First-principles data

DFT-r2SCAN run on smithsonite (ZnCO3) finished: hole hopping activation energy E_a = 0.12 eV